Q: What does r2SCAN on r2SCAN+rVV10 geometries give for a Hf atom (bonded to 4 N, and to F of the surface) of intact adsorbed Hf(NEtMe)4 on F-terminated m-HfO2(-111) (18.3 F nm⁻²) (coverage 0.76 per nm²) (remark: the surface is metastable, as it has a lower form; a bond of the surface opens)?
A: The Bader atomic charge q(Hf) in the electronic ground state is 2.33 e, the Bader charge of Hf with the core hole (hole charge included) is 2.32 e and the increase in the adsorbate's Bader electron population with the core hole (an overestimate of the charge transfer) is 0.10.